In$_{6}$Se$_{5}$S, two-dimensional crystal, uniaxial strain ε$_{xx}$ = -2%, x ∥ shortest lattice vector by PBE+D3(BJ) (remark: doubtful) => directionally averaged hole effective mass (harmonic mean) 4.359 mₑ